Calculated properties

crystal; system; method; remark; result
clean ruthenium (0001) surface; "reaction [C4H10O3Si]H* + HfCp(NMe2)3 → [C4H10O3Si]Hf(C5H5)(NMe2)2* + HNMe2 (HfCp(NMe2)3 = (cyclopentadienyl)tris(dimethylamido)hafnium) at a full inhibitor layer of butyltrihydroxysilane (bound by Si(nBu)(OH)3 → SiC4H11O3* + ½ H2; 5.1 per nm²), less one molecule per cell,, 1.57 nm² cell"; r²SCAN+rVV10; "an unconfirmed saddle; the reference layer relaxed to a lower form"; "Bader partial charge on the reacting O atom in the transition-state structure -1.58 e; Bader partial charge on the reacting H atom in the transition-state structure 0.51 e; Bader partial charge on the reacting Hf atom in the transition-state structure 2.36 e; Bader partial charge on the reacting N atom in the transition-state structure -1.22 e"
methylated amorphous SiO2 (a model of SiOCH), with 2.8 Si-CH3 and 1.4 OH per nm²; "reaction C2H3O2* + N2H4 → AcOH + NHNH2* at a full inhibitor layer of acetic acid (bound by AcOH + OH* → C2H3O2* + H2O; 0.7 per nm²), 1.45 nm² cell, gas at 10 Pa"; transition-state theory on r²SCAN+rVV10; "this method missed its lab check on layers' densities and losses; a higher saddle may lie on the way; one patch of a glass that a learned potential made; the slab may have a lower form"; "log10 of the site-normalized net reaction rate in s⁻¹ at 150 °C, with competing channels neglected -2.8; log10 of the site-normalized net reaction rate in s⁻¹ at 250 °C, with competing channels neglected -2.3; log10 of the site-normalized net reaction rate in s⁻¹ at 350 °C, with competing channels neglected -2.0; log10 of the site-normalized net reaction rate in s⁻¹ at 450 °C, with competing channels neglected -1.7"
clean tungsten (110) surface; "HfCl4 adsorbed on a full inhibitor layer of FC6H4NH2 (bound by FC6H4NH2 → C6H5NF* + ½ H2; 2.7 per nm²), less one molecule per cell,, 1.48 nm² cell"; transition-state theory on r²SCAN+rVV10; "not checked against measurements; with estimated vibrations"; "E_a(molecular desorption, 250 °C) in the Arrhenius rate law 1.91 eV; log10 of the prefactor of molecular desorption in s⁻¹ at 250 °C 18.3; log10 of the molecular desorption rate constant in s⁻¹ at 150 °C -4.4; log10 of the molecular desorption rate constant in s⁻¹ at 250 °C -0.1; log10 of the molecular desorption rate constant in s⁻¹ at 350 °C 2.9"
bare Mo(110); "reaction MoCl5 → MoCl4* + Cl* at a full inhibitor layer of pinacolborane (bound by HBpin → BC6H12O2* + ½ H2; 2.6 per nm²), 1.54 nm² cell"; rev-vdW-DF2//r²SCAN+rVV10; "not checked against measurements; other bonds change too"; energy of the adsorbed products relative to the separated reactants -3.85 eV
amorphous MoO3 with 4.1 OH per nm² (a model of molybdenum's native oxide); "reaction O-H* + MoCl5 → O-MoCl4* + HCl at a full inhibitor layer of acetic acid (bound by AcOH + OH* → C2H3O2* + H2O; 4.1 per nm²), less one molecule per cell,, 1.46 nm² cell"; r²SCAN+rVV10; "not checked against measurements; a structure isn't fully relaxed; one patch of a glass that a learned potential made; the reference layer relaxed to a lower form"; E(separated products) − E(separated reactants) 0.10 eV
O-Ru(C5H5)*-bearing amorphous Al2O3 (7.2 OH per nm²) from O-H* + Ru(C5H5)2 → O-Ru(C5H5)* + C5H6; reaction Ru(C5H5)* + H2 → RuH(C5H5)* + H* (with that H on an atom that held the fragment), 1.11 nm² cell, gas at 10 Pa; transition-state theory on ωB97M-V//r²SCAN+rVV10; "not checked against measurements; a bond of the adsorbed molecule is much longer than in the gas; one patch of a glass that a learned potential made; the product can fall back, so it assumes a further step that takes 1 s; the slab has a lower form"; "log10 of the site-normalized net reaction rate in s⁻¹ at 150 °C, with competing channels neglected -13.8; log10 of the site-normalized net reaction rate in s⁻¹ at 250 °C, with competing channels neglected -13.2; log10 of the site-normalized net reaction rate in s⁻¹ at 350 °C, with competing channels neglected -12.8; log10 of the site-normalized net reaction rate in s⁻¹ at 450 °C, with competing channels neglected -12.5"
clean TiN(100) surface; "reaction [CH3O3S]* + Ru(tmm)(CO)3 → [CH3O3S]Ru(tmm)(CO)2* + CO (Ru(tmm)(CO)3 = tricarbonyl(trimethylenemethane)ruthenium) at a full inhibitor layer of methanesulfonic acid (bound by MeSO3H → CH3SO3* + ½ H2; 5.6 per nm²), 1.78 nm² cell"; rev-vdW-DF2//r²SCAN+rVV10; not checked against measurements; "ΔE_TS (vs. separated reactants) 1.55 eV; energy of the adsorbed products relative to the separated reactants 1.27 eV; E(separated products) − E(separated reactants) 1.41 eV"
bare Cu(111); "reaction Mn(EtCp)2 → C14H17Mn* + H* (by C-H scission; Mn(EtCp)2 = bis(ethylcyclopentadienyl)manganese), 0.88 nm² cell"; optB88-vdW//r²SCAN+rVV10; "not checked against measurements; the gas's spin state is unsure"; energy of the adsorbed products relative to the separated reactants -1.89 eV